DFT results

Within ωB97M-V/SMD//B3LYP-D4, the first transition state in the aqueous cleavage of the Si-Si bond of SiH(NH2)2-SiH3 (a cluster model of silicon-rich nitride) by F⁻ (3 further explicit waters, etchant at 1 mol/L, associative path; at this point: Si-F forms) is found to have a Si-Si Wiberg bond order (bond to the leaving group) of 0.92, an IAO atomic charge at the Si centre of 1.11 e, a leaving-silicon IAO charge of 0.32 e and a forming-bond Si–F Wiberg index of 0.17.